DFT results

GFN1-xTB (tight binding) run on V4HfCN4 (space group R3m) (remark: doubtful: it relaxed to a cell whose proportions differ from the given one's by over 8%) finished: softest optical mode frequency at q = 0 (negative if unstable) = 79.51 cm^-1
DFT-PBE run on Y2TaNbO8 (space group Immm), at 20 GPa finished: lattice constant a = 6.353 Å, cell length b = 6.747 Å, cell parameter along the c axis = 6.864 Å, mass per unit volume = 6.543 g/cm3, mean distance to the closest neighbouring atom = 1.986 Å, minimum first-shell distance around Ta = 1.919 Å
PET-OMat-S (machine-learned potential) run on rutile ruthenia, at 3 GPa (remark: without LO-TO splitting) finished: top zone-centre optical mode = 687 cm^-1 [observed: RuO2 (rutile, P42/mnm) at ambient pressure: highest zone-centre phonon = 716 cm⁻¹ (single crystal, B2g, highest of Raman-active modes only, Raman scattering)]
DFT-PBEsol run on NaLiAsPN4 (space group I-4) finished: lattice constant a = 4.947 Å, cell parameter along the c axis = 7.143 Å, mass per unit volume = 3.645 g/cm3, mean distance to the closest neighbouring atom = 1.821 Å, minimum first-shell distance around N = 1.649 Å, distance from nitrogen to the furthest atom in its first coordination sphere = 1.810 Å